Calculated properties

tetragonal MoSiV2 (P42/mmc) by PET-OMAD-S (machine-learned potential) → elastic constant C44 106.4 GPa, Poisson's ratio (Hill average) 0.258, longitudinal speed of sound in a polycrystal 7.216 km/s, transverse speed of sound in a polycrystal 4.119 km/s, elastic Debye temperature 577.0 K
rhombohedral Br2IRb (R-3m) by PET-OMAD-S+D3(BJ) (machine-learned potential) → elastic constant C44 5.06 GPa, Poisson's ratio (Hill average) 0.356, longitudinal speed of sound in a polycrystal 2.191 km/s, transverse speed of sound in a polycrystal 1.035 km/s, elastic Debye temperature 107.7 K
tetragonal AlCdPt2 (P4/mmm) by MACE-MPA-0 (machine-learned potential) → elastic constant C44 48.63 GPa, Poisson's ratio (Hill average) 0.355, longitudinal speed of sound in a polycrystal 3.844 km/s, transverse speed of sound in a polycrystal 1.823 km/s, elastic Debye temperature 242.1 K
RbBa2SbO (P4/mmm) by MACE-MPA-0+D3(BJ) (machine-learned potential) → elastic constant C44 16.76 GPa, Poisson's ratio (Hill average) 0.260, longitudinal speed of sound in a polycrystal 3.657 km/s, transverse speed of sound in a polycrystal 2.083 km/s, elastic Debye temperature 218.8 K